When SbVSe4 (P-6m2) (biaxial ε_∥ = +2%, (0001) plane) is calculated with DFT-LDA, the magnetic moment is 0.14 μB per atom.

When Hf4CN3 (Cmmm) (+1.5% uniaxial strain along [010]) is calculated with GGA-PBEsol, the volume is 11.7 Å³ per atom.